Computed values

clean GaAs(110) surface, neutral O atom on As's site, 1.35 nm² supercell / r2SCAN+rVV10 / mean length of the O atom's bonds to the host (in the sixth atomic layer): 2.00 Å